crystal; system; functional; remark; reaction energy of filling the O vacancy (negative if favourable) (from ½N2, charge 0 when empty and -1 when filled, Fermi level at the conduction band minimum) [eV]; reaction energy of filling the O vacancy (negative if favourable) (from ½N2, charge +2 when empty and -1 when filled, Fermi level at the conduction band minimum) [eV]
O-site N dopant in amorphous InGaZnO (In/Ga/Zn = 5/1/6); at an O site with original In–O bond lengths of 2.14, 2.20 and 2.21 Å; DD-PBE0; "a learned potential made the glass; not checked against measurements, and a related check on crystals missed; one site in one model"; 1.44; 1.15